Computed values

- Mo2AsN [P-6m2]: r2SCAN C13 196.0 GPa, C33 528.0 GPa, C44 146.2 GPa, polycrystalline Poisson's ratio ν (Hill average) 0.276, polycrystalline longitudinal sound velocity 6.944 km s⁻¹, aggregate shear-wave velocity V_S 3.864 km s⁻¹